Q: What does LAK on r2SCAN geometries give for an O atom (bonded to 3 Ga; 2.58 Å from the defect) at an O vacancy holding one H (charge -1; as H on metal; the missing O was bonded to 1 In and 2 Ga; nearest metals Ga at 1.3 Å, Ga at 1.8 Å, In at 2.4 Å, Ga at 3.1 Å and Ga at 3.6 Å) in amorphous In-Ga oxide (In:Ga = 1:5) (remark: such values missed their lab check; a learned potential made the glass; the structure isn't a minimum in HSE06; it may ionize in a larger cell; metals trap two of the electrons, and in HSE06 such forms are almost never as stable as charge +1)?
A: The ¹⁷O quadrupolar coupling constant C_Q is 4.43 MHz.

Task: estimate the LAK on r2SCAN geometries result for an O atom (bonded to 4 In; 3.40 Å from the defect) at an O vacancy holding one H (charge +1; as H on metal; the missing O was bonded to 4 In; nearest metals In at 2.3 Å, In at 2.4 Å, In at 2.5 Å, In at 2.5 Å and In at 3.0 Å) in amorphous form of In₂O₃ (remark: such values missed their lab check; a learned potential made the glass).
Answer: ¹⁷O quadrupolar coupling constant C_Q -1.20 MHz

Q: What does HSE06 on r2SCAN geometries give for an O atom (bonded to 2 In and 1 Ga; 3.48 Å from the defect) at interstitial H (charge -1; as H on metal; nearest metals Ga at 1.8 Å, In at 1.9 Å, In at 3.0 Å, In at 3.6 Å and In at 3.7 Å) in amorphous In-Ga oxide (In:Ga = 1:1) (remark: such values missed their lab check; a learned potential made the glass; usually not the lowest form at this charge; includes a lasting rearrangement of the glass; the sign means little, as η is near 1)?
A: The ¹⁷O quadrupolar coupling constant C_Q is -4.52 MHz.

Task: estimate the r2SCAN meta-GGA result for an O atom (bonded to 3 In and 1 Zn; 2.96 Å from the defect) at an O vacancy (charge 0; the missing O was bonded to 3 In and 2 Zn; nearest metals In at 1.5 Å, In at 2.3 Å, In at 2.4 Å, Zn at 2.4 Å and Zn at 2.5 Å) in amorphous phase of In-Ga-Zn-O with 4:1:1 cation stoichiometry (remark: such values missed their lab check; a learned potential made the glass).
Answer: ¹⁷O quadrupolar coupling constant C_Q -1.98 MHz and ηQ 0.77

Q: What does HSE06 on r2SCAN geometries give for an O atom (bonded to 3 Ga; 2.60 Å from the defect) at interstitial H (charge -1; as H on metal; nearest metals Ga at 1.6 Å, Ga at 2.3 Å, Ga at 3.0 Å, Ga at 3.1 Å and Ga at 3.2 Å) in amorphous form of Ga₂O₃ (remark: such values missed their lab check; a learned potential made the glass; usually not the lowest form at this charge)?
A: The ¹⁷O quadrupolar coupling constant C_Q is 5.52 MHz.

Q: What does r2SCAN meta-GGA give for an O atom (bonded to 1 In and 2 Zn; 2.88 Å from the defect) at interstitial H (charge +1; as a hydroxyl; nearest metals Ga at 2.4 Å, Zn at 2.6 Å, Ga at 2.7 Å, Ga at 2.9 Å and Zn at 3.0 Å) in amorphous phase of In-Ga-Zn-O with 1:3:2 cation stoichiometry (remark: such values missed their lab check; a learned potential made the glass)?
A: The ¹⁷O quadrupolar coupling constant C_Q is 4.11 MHz and the ηQ is 0.58.

Task: estimate the HSE06 on r2SCAN geometries result for an O atom (bonded to 1 In and 3 Zn; 3.69 Å from the defect) at an O vacancy holding two H (charge 0; as two H on metals; the missing O was bonded to 1 Ga and 3 Zn; nearest metals Ga at 1.6 Å, Zn at 2.1 Å, Zn at 2.2 Å, Zn at 2.7 Å and Zn at 3.4 Å) in amorphous In-Ga-Zn oxide (In:Ga:Zn = 1:3:6) (remark: such values missed their lab check; a learned potential made the glass).
Answer: ¹⁷O quadrupolar coupling constant C_Q -2.96 MHz

Task: estimate the r2SCAN meta-GGA result for an O atom (bonded to 2 In, 1 Ga and 1 Zn; 2.90 Å from the defect) at an O vacancy holding one H (charge +1; as H on metal; the missing O was bonded to 2 In and 2 Ga; nearest metals In at 2.1 Å, Ga at 2.2 Å, Ga at 2.4 Å, In at 2.5 Å and Zn at 2.9 Å) in amorphous phase of In-Ga-Zn-O with 2:3:1 cation stoichiometry (remark: such values missed their lab check; a learned potential made the glass).
Answer: ¹⁷O quadrupolar coupling constant C_Q 5.81 MHz and ηQ 0.47

Q: What does r2SCAN meta-GGA give for an O atom (bonded to 2 Ga and 1 Zn; 3.86 Å from the defect) at an O vacancy holding two H (charge +2; as one H on metal and a hydroxyl; the missing O was bonded to 2 Ga and 1 Zn; nearest metals Ga at 1.7 Å, Zn at 2.0 Å, Ga at 2.5 Å, Zn at 2.9 Å and Ga at 3.1 Å) in Ga-Zn-O in the amorphous phase (Ga:Zn at. ratio 2:1) (remark: such values missed their lab check; a learned potential made the glass; includes a lasting rearrangement of the glass)?
A: The ¹⁷O quadrupolar coupling constant C_Q is 5.31 MHz and the ηQ is 0.78.

Task: estimate the r2SCAN meta-GGA result for an O atom (bonded to 1 Ga and 2 Zn; 3.10 Å from the defect) at an O vacancy (charge +2; the missing O was bonded to 1 Ga and 2 Zn; nearest metals Zn at 1.9 Å, Ga at 2.4 Å, Zn at 2.4 Å, Ga at 2.7 Å and Zn at 2.8 Å) in amorphous Ga-Zn oxide (Ga:Zn = 1:1) (remark: such values missed their lab check; a learned potential made the glass; the sign means little, as η is near 1).
Answer: ¹⁷O quadrupolar coupling constant C_Q 3.26 MHz and ηQ 0.94

Task: estimate the r2SCAN meta-GGA result for an O atom (bonded to 1 In, 2 Ga and 1 Zn; 2.73 Å from the defect) at an O vacancy holding one H (charge +1; as H on metal; the missing O was bonded to 2 In, 1 Ga and 1 Zn; nearest metals Ga at 1.7 Å, In at 2.2 Å, In at 2.3 Å, Zn at 2.7 Å and Ga at 3.2 Å) in amorphous phase of In-Ga-Zn-O with 3:1:1 cation stoichiometry (remark: such values missed their lab check; a learned potential made the glass; includes a lasting rearrangement of the glass).
Answer: ¹⁷O quadrupolar coupling constant C_Q -3.95 MHz and ηQ 0.59

Q: What does HSE06 on r2SCAN geometries give for an O atom (bonded to 2 In and 1 Ga; 3.68 Å from the defect) at interstitial H (charge -1; as H on metal; nearest metals In at 1.7 Å, In at 2.3 Å, Ga at 3.0 Å, In at 3.1 Å and Ga at 3.1 Å) in In-Ga-O in the amorphous phase (In:Ga at. ratio 1:2) (remark: such values missed their lab check; a learned potential made the glass; usually not the lowest form at this charge)?
A: The ¹⁷O quadrupolar coupling constant C_Q is 4.28 MHz.

Q: What does HSE06 on r2SCAN geometries give for an O atom (bonded to 4 Zn; 2.94 Å from the defect) at an O vacancy holding one H (charge +1; as H on metal; the missing O was bonded to 1 Ga and 2 Zn; nearest metals Zn at 1.7 Å, Zn at 1.8 Å, Ga at 2.9 Å, Zn at 3.0 Å and Zn at 3.5 Å) in Ga-Zn-O in the amorphous phase (Ga:Zn at. ratio 1:5) (remark: such values missed their lab check; a learned potential made the glass)?
A: The ¹⁷O quadrupolar coupling constant C_Q is -1.70 MHz.

Task: estimate the HSE06 on r2SCAN geometries result for an O atom (bonded to 1 Ga and 2 Zn; 3.56 Å from the defect) at an O vacancy holding two H (charge +2; as one H on metal and a hydroxyl; the missing O was bonded to 1 Ga and 3 Zn; nearest metals Zn at 1.7 Å, Zn at 2.0 Å, Zn at 2.9 Å, Ga at 3.0 Å and Zn at 3.1 Å) in amorphous Ga-Zn oxide (Ga:Zn = 1:2) (remark: such values missed their lab check; a learned potential made the glass; includes a lasting rearrangement of the glass).
Answer: ¹⁷O quadrupolar coupling constant C_Q 3.86 MHz

Q: What does HSE06 on r2SCAN geometries give for an O atom (bonded to 1 In and 3 Zn; 3.29 Å from the defect) at an O vacancy (charge 0; the missing O was bonded to 1 In and 3 Zn; nearest metals Zn at 1.7 Å, Zn at 1.7 Å, Zn at 1.7 Å, In at 2.5 Å and In at 3.4 Å) in In-Zn-O in the amorphous phase (In:Zn at. ratio 1:5) (remark: such values missed their lab check; a learned potential made the glass)?
A: The ¹⁷O quadrupolar coupling constant C_Q is 2.63 MHz.

Task: estimate the LAK on r2SCAN geometries result for an O atom (bonded to 3 In; 2.55 Å from the defect) at an O vacancy with one H 3.6 Å away (charge -1; as H on metal; the missing O was bonded to 3 In and 1 Ga; the metals nearest to the vacant site are Ga at 1.3 Å, In at 1.7 Å, In at 2.6 Å, In at 2.6 Å and In at 3.7 Å) in In-Ga-O in the amorphous phase (In:Ga at. ratio 3:1) (remark: such values missed their lab check; a learned potential made the glass; metals trap two of the electrons, and in HSE06 such forms are almost never as stable as charge +1).
Answer: ¹⁷O quadrupolar coupling constant C_Q 5.42 MHz

Q: What does HSE06 on r2SCAN geometries give for an O atom (bonded to 1 In and 3 Zn; 3.99 Å from the defect) at interstitial H (charge -1; as a hydroxyl; nearest metals Zn at 2.4 Å, Zn at 2.4 Å, Zn at 2.5 Å, Zn at 2.8 Å and In at 2.9 Å) in amorphous In-Ga-Zn oxide (In:Ga:Zn = 1:1:2) (remark: such values missed their lab check; a learned potential made the glass; it may ionize in a larger cell; metals trap two of the electrons, and in HSE06 such forms are almost never as stable as charge +1; includes a lasting rearrangement of the glass)?
A: The ¹⁷O quadrupolar coupling constant C_Q is 2.96 MHz.

Task: estimate the r2SCAN meta-GGA result for an O atom (bonded to 2 In and 1 Zn; to 3 In and 1 Zn without the defect; 3.14 Å from the defect) at interstitial H (charge -1; as a hydroxyl; nearest metals In at 2.4 Å, Zn at 2.5 Å, In at 2.7 Å, In at 2.9 Å and In at 2.9 Å) in In-Zn-O in the amorphous phase (In:Zn at. ratio 5:1) (remark: such values missed their lab check; a learned potential made the glass; it may ionize in a larger cell; metals trap two of the electrons, and in HSE06 such forms are almost never as stable as charge +1).
Answer: ¹⁷O quadrupolar coupling constant C_Q 3.51 MHz and ηQ 0.50

Q: What does HSE06 on r2SCAN geometries give for an O atom (neighbours Zn at 1.99 Å (which has 3 O), In at 2.13 Å (5 O), In at 2.25 Å (6 O), In at 2.41 Å (5 O); 2.51 Å from the defect) at an O vacancy (charge 0; the missing O was bonded to 2 In and 2 Zn; nearest metals Zn at 1.6 Å, Zn at 1.7 Å, In at 2.0 Å, In at 2.3 Å and Ga at 3.3 Å) in amorphous In-Ga-Zn oxide (In:Ga:Zn = 5:1:3) (remark: such values missed their lab check; a learned potential made the glass; the structure isn't a minimum in HSE06)?
A: The ¹⁷O quadrupolar coupling constant C_Q is 5.72 MHz and the ηQ is 0.33.

Task: estimate the r2SCAN meta-GGA result for an O atom (bonded to 3 In at 2.10 to 2.13 Å) in amorphous In-Zn oxide (In:Zn = 1:2) (defect-free, quenched sample 3) (remark: such values missed their lab check; a learned potential made the glass).
Answer: ¹⁷O quadrupolar coupling constant C_Q -5.66 MHz and ηQ 0.81

Q: What does r2SCAN meta-GGA give for an O atom (bonded to 3 In and 1 Zn at 2.08 to 2.15 Å) in In-Zn-O in the amorphous phase (In:Zn at. ratio 2:1) (defect-free quenched configuration #4) (remark: such values missed their lab check; a learned potential made the glass)?
A: The ¹⁷O quadrupolar coupling constant C_Q is 2.61 MHz and the ηQ is 0.89.

Task: estimate the LAK on r2SCAN geometries result for an O atom (bonded to 2 In and 1 Ga; 3.85 Å from the defect) at an O vacancy with one H 3.7 Å away (charge -1; as H on metal; the missing O was bonded to 1 In, 1 Ga and 1 Zn; the metals nearest to the vacant site are In at 2.2 Å, In at 2.6 Å, Ga at 3.3 Å, Zn at 3.6 Å and Ga at 3.8 Å) in amorphous In-Ga-Zn oxide (In:Ga:Zn = 2:1:1) (remark: such values missed their lab check; a learned potential made the glass; it may ionize in a larger cell; metals trap two of the electrons, and in HSE06 such forms are almost never as stable as charge +1; includes a lasting rearrangement of the glass).
Answer: ¹⁷O quadrupolar coupling constant C_Q 4.54 MHz

Task: estimate the r2SCAN meta-GGA result for an O atom (bonded to 3 Ga; 3.52 Å from the defect) at an O vacancy holding two H (charge 0; as two H on metals; the missing O was bonded to 3 Ga; nearest metals Ga at 1.7 Å, Ga at 1.9 Å, Ga at 2.1 Å, Zn at 2.9 Å and Ga at 3.0 Å) in Ga-Zn-O in the amorphous phase (Ga:Zn at. ratio 5:1) (remark: such values missed their lab check; a learned potential made the glass).
Answer: ¹⁷O quadrupolar coupling constant C_Q 3.60 MHz and ηQ 0.87

Task: estimate the r2SCAN meta-GGA result for an O atom (bonded to 2 In and 1 Ga; 2.98 Å from the defect) at interstitial H (charge +1; as a hydroxyl; nearest metals In at 2.6 Å, In at 2.6 Å, In at 2.8 Å, Ga at 2.8 Å and Ga at 3.0 Å) in In-Ga-O in the amorphous phase (In:Ga at. ratio 2:1) (remark: such values missed their lab check; a learned potential made the glass).
Answer: ¹⁷O quadrupolar coupling constant C_Q 4.41 MHz and ηQ 0.45